Simulation summary

rev-vdW-DF2 predicts that acac/Ni2Al3(10-11) (Al-terminated) (1.93 nm² cell, acac: acetylacetonate) (remark: the surface itself rearranges; at best metastable in rev-vdW-DF2; a forced packing, past saturation) has a work function of the adsorbate-covered surface at 4.7 per nm² of 2.52 eV.